Calculated properties

When Mn5Si3-type Zr5Si3 (P63/mcm) is calculated with GGA-PBEsol, the net magnetic moment is 0.00 μB/atom. When argyrodite-type Cu7PS6 (P213) is calculated with HSE, the net magnetic moment is 0.00 μB/atom. When TbRuCu (Imma) is calculated with r2SCAN+rVV10 (remark: 4f moments left out), the net magnetic moment is 0.00 μB/atom. We ran HSE on Ni16Ti7SnO32 (P-43m) (remark: the magnetic order is undecided) and found that its net magnetic moment is 0.29 μB/atom. We ran r2SCAN+rVV10 on Ca2VO3 (P-3m1) and found that its net magnetic moment is 0.00 μB/atom. We ran r2SCAN+U on Li2Mn3F8 (P-1) and found that its net magnetic moment is 0.38 μB/atom. We ran r2SCAN+rVV10 on PtIn7As8S32 (C2) (remark: the magnetic order is undecided) and found that its net magnetic moment is 0.02 μB/atom. When Nb12AlSn3 (Pmmm) is calculated with r²SCAN, the net magnetic moment is 0.00 μB/atom.